Computed values

hybrid DFT (HSE06) gives Ra4Zr3TiO12 (P4/mmm) a calculated electronic band gap of 3.33 eV.